r²SCAN+rVV10 gives Y₂CuS₂Te₂O₁₄ [No. 2] a maximum spin magnetic moment on a single atom of 0.700 Bohr magnetons.
TPSS gives HfSnO4 [Pnc2] an electron effective mass m* of 0.41 m_0.